{"formula": "Rh1 Sb1 Y2", "sg": "Pnma, #62", "xc": "r2SCAN", "formation energy [eV/atom]": -1.02}